Calculated properties

Within r2SCAN, RhCdIn (Imma) is found to have a mean interatomic distance between cadmium and its 4 nearest neighbouring atoms of 2.734 Å.
Within MACE-MPA-0 (machine-learned potential), ZnPb6STe6 (R3m) is found to have a V/N of 33 Å³/atom.
Within PBEsol, Al3In2As2Sb3 (R3m) ((0001) in-plane biaxial strain of -1.5%) is found to have a lowest Γ-point phonon frequency excluding acoustic modes (imaginary reported as negative) of 32.37 cm⁻¹.
Within PET-OMat-S (machine-learned potential), Sn2Pb3CdSe4Te2 (C2) is found to have a V/N of 30 Å³/atom.
HgAg2SiTe4 (I-42m) was studied in SevenNet-l3i5 (machine-learned potential), where its Hill shear modulus equals 12.10 GPa, its aggregate Young's modulus Y (VRH) equals 32.62 GPa, its elastic stiffness c11 equals 48.08 GPa, its elastic stiffness c12 equals 30.86 GPa, its elastic stiffness c13 equals 30.48 GPa and its elastic stiffness c33 equals 42.42 GPa.
Tl2KRbCl4 (P2/m) was studied in PBEsol, where its ΔEf equals -1.5 eV atom⁻¹.
Ta2Nb (Fd-3m) (constrained to the ZrTa2 lattice) was studied in r2SCAN (remark: doubtful), where its electron-phonon coupling parameter equals 1.101 and its electronic MFP λe (T = 300 K) equals 1.342 nm.
Within HSE06, Au5YBa2S6 (C2/m) is found to have a calculated Eg^dir of 1.745 eV.
Within vdW-DF-cx, Ti2LaBaO6 (P4/mmm) (remark: doubtful: it includes the strain energy of another functional's geometry) is found to have a ΔEf of -3.6 eV atom⁻¹.
Within PBEsol, Hg3ZnTe4 (R3m) is found to have a V/N of 33 Å³/atom.
WAl2 (Cmcm) (at 3 GPa) was studied in PBEsol, where its lowest Γ-point phonon frequency excluding acoustic modes (imaginary reported as negative) equals 127.1 cm⁻¹.
Mo5NbW2 (C2/m) was studied in PBEsol, where its lowest Γ-point phonon frequency excluding acoustic modes (imaginary reported as negative) equals 136.9 cm⁻¹, its electron-phonon coupling parameter equals 0.296 and its electronic MFP λe (T = 300 K) equals 17.28 nm.
AlTlCu2S4 (I-42m) was studied in PBEsol+U, where its V/N equals 20 Å³/atom.
Pb2Co (I4/mcm) was studied in PET-OMat-S (machine-learned potential), where its B0 equals 48 GPa.
Within r2SCAN, La2SmO4Br (P4/mmm) is found to have a ΔEf of -3.4 eV atom⁻¹.
Within LDA, CdCN2 (R-3m) (+1.2% shear, axes [11-20] and [1-100]) is found to have a calculated Eg^dir of 2.433 eV.